Simulation summary

1. Y2GaInN4 (11-20) surface (space group R-3m), slab thickness = 6.7 Å: GGA-PBEsol E_vac − E_VBM 3.61 eV
2. AlCu, (100) thin film, approximately 9 Å thick: GGA-PBE DOS within ~0.2 eV of E_F 0.348 states/eV per atom
3. Mo2S3Te (space group Cm), isolated sheet, 2-layer stack: r2SCAN+D3(BJ) m_e* 0.53 m_e
4. CoNiSi2 (110) surface (space group Pmm2), slab thickness = 4.4 Å: GGA-PBE work function φ 4.90 eV
5. rocksalt HfC (space group Fm-3m), Ge incorporated on the C sublattice, 1 out of 16: PET-MAD-S 1.6 (machine-learned potential) ΔE_sub 2.88 eV
6. Ca2Si3C (space group R32): r2SCAN+D3(BJ) DOS within ~0.4 eV of E_F 0.243 states/eV per atom
7. CrNb2CN2 (010) surface (space group Imm2), slab thickness = 4.3 Å: SevenNet-0 (machine-learned potential) E_surf 0.81 J/m²
8. TiAl2GaO6 (space group R3): RPBE magnetization M 0.10 Bohr magnetons per atom
9. PtBi2 (100) surface (space group I4/mmm), slab thickness = 10.2 Å: GGA-PBEsol work function φ 4.39 eV
10. Hg2ZnSSe2 (space group Cm), (010) surface, 8.5 Å film: GGA-PBE E_vac − E_VBM 5.58 eV
11. InBPAs (11-20) surface (space group P3m1), slab thickness = 7.4 Å: r²SCAN electron affinity χ 4.08 eV
12. Cs4Pb4BrCl11 (space group Pm): GGA-PBEsol directionally averaged hole effective mass (harmonic mean) 2.193 m_e, mixing energy relative to CsPbBr3 and CsPbCl3 in the Pnma structure 0.494 meV per atom